With r2SCAN, we obtain for cobalt monoaluminide in Pm-3m (in tension along [221], other stresses relaxed) (remark: run without spin, though a magnetic state lies lower at the highest stress) a minimum eigenvalue of the acoustic tensor at 12.5% tensile strain of 17.9 GPa and a minimum eigenvalue of the acoustic tensor at 15% tensile strain of 7.6 GPa.
With r2SCAN, we obtain for gallium sesquioxide in C2/m (β-gallia-type structure, axes b < c < a, β = 104°, in uniaxial strain normal to (010), lateral lattice held) (remark: past the first instability in r2SCAN) a minimum eigenvalue of the acoustic tensor at 9% tensile strain of -113.5 GPa, a minimum eigenvalue of the acoustic tensor at 12% tensile strain of -1353.7 GPa and a minimum eigenvalue of the acoustic tensor at 18% tensile strain of -138.0 GPa.